r2SCAN predicts that PtCu2Ga2 (space group R3m) has a D(E) averaged from about 0.2 eV below to about 0.2 eV above EF of 0.400 states/eV per atom.
PBE gives TiMo4 (space group Fmmm) a volume per atom of 15.9 Å³/atom.
PBE0 gives Hf2PtS2Se4 (space group P3m1) a theoretical direct band gap of 2.414 eV.
PBE gives ordered Zr0.5Ti0.5Ge0.5Si1.5 (space group C2) ((001) in-plane biaxial strain of -1%) a cell parameter a of 4.977 Å, a b of 8.512 Å, a cell length c of 5.085 Å, a crystallographic density Dx of 5.227 g/cm^3, a mean nearest-neighbour distance of 2.627 Å and a shortest center-to-vertex distance in the Ti coordination polyhedron of 2.653 Å.
r2SCAN predicts that CuO (space group P4_2/mmc) ((001) in-plane biaxial strain of +1.6%) has a relative change in the (001) interplanar spacing of -1.120 %.
PBEsol predicts that ordered Mg0.5Cd0.5Sn0.5Ge0.5O3 (space group R3) (under uniaxial strain of +2% in the [1-100] direction, other dimensions fixed) has a mh* (harmonic average over directions) of 2.028 m₀, an energy difference ΔE with respect to the unstrained lattice of 4.207 meV/atom and an axial stress under uniaxial loading (tensile positive) of 6.029 GPa.
PBE predicts that ordered Na0.5Li0.5SbSe2 (space group Pmm2) (+1% uniaxial deformation along [001]) has an energy difference ΔE with respect to the unstrained lattice of 0.199 meV/atom and an axial stress under uniaxial loading (tensile positive) of 0.246 GPa.
GW (G0W0@PBE) gives LiNbCl6 (space group R-3) a theoretical direct band gap of 3.954 eV.
PBE predicts that ordered InGa0.5Al0.5S3 (space group R3) has a volume per atom of 20.4 Å³/atom.
EAM (force field) gives CoPtCu (space group P3m1) ((0001) in-plane biaxial strain of +4.5%, no out-of-plane cell relaxation) an energy difference ΔE with respect to the unstrained lattice of 58.37 meV/atom and a direction-averaged in-plane stress σip (positive for tension) of 15.26 GPa.
When TiO2 (P42/mnm) is measured, the smallest direct gap is 3.2 eV (rutile). r2SCAN gives rutile TiO2 a theoretical direct band gap of 2.143 eV.
PBEsol gives ordered Si0.25Ge1.75Mo (space group Pm) a cell parameter a of 6.279 Å, a b of 3.421 Å, a cell length c of 8.512 Å, a crystallographic density Dx of 8.357 g/cm^3, a mean nearest-neighbour distance of 2.563 Å and a cell angle beta (conventional cell) of 90.08 degrees.